DFT results

Calculations on the cubic ZrO2(110)/monoclinic NiWO4(120) interface with r2SCAN+rVV10 with HSE06 band edges yield a VBO (ZrO2 − NiWO4) of 0.337 eV and a CBO (ZrO2 − NiWO4) of 1.45 eV. Calculations on tetragonal InGaZr2Te2 (space group P-4m2, #115) (partner: SrTiO3(001)) with r2SCAN+rVV10 yield an interfacial adhesion work with SrTiO3(001) computed using r2SCAN+rVV10 of 0.55 J/m^2 and a ratio of work of adhesion to work of cohesion for the interface with SrTiO3(001) (DFT, r2SCAN+rVV10) of 0.51.